| compound | space group | case | theory | net spin moment [Bohr magnetons per atom] |
|---|---|---|---|---|
| Pt5Fe(10-10) | P-62m | 4.1 Å thick | HSE06 hybrid DFT | 1.16 |
| VSiSb(100) | P4/nmm | 5.3 Å thick | DFT (PBEsol) | 0.26 |
| MnYC2(11-20) | P63/mmc | 8.4 Å thick | r2SCAN meta-GGA | 0.56 |
| FeCs2F6(11-20) | P-3m1 | 6.1 Å thick | r2SCAN meta-GGA | 0.44 |
| GaCuMn(11-20) | P-6m2 | 4.1 Å thick | r2SCAN meta-GGA | 1.28 |
| Ga2PdMn | P4/mmm | - | DFT-LDA | 0.51 |
| AlIrMn2 | F-43m | - | r2SCAN+rVV10 | 2.00 |
| Ni5PdCo2 | R3m | - | r2SCAN meta-GGA | 0.96 |